DFT results

Task: estimate the r2SCAN result for an O atom (bonded to 1 In, 1 Ga and 2 Zn; 2.41 Å from the defect) at an O vacancy holding two H (charge 0; as two H on metals; the missing O was bonded to 1 In and 2 Ga; nearest metals Ga at 1.6 Å, In at 2.2 Å, Ga at 2.5 Å, Zn at 2.9 Å and Ga at 3.6 Å) in low-density a-InGaZnO₄ model with ρ = 5.53 g·cm⁻³ (remark: such values missed their lab check; a learned potential made the glass).
Answer: electric quadrupole coupling constant C_Q of the O-17 nucleus -2.30 MHz and asymmetry ηQ of the quadrupole coupling tensor 0.42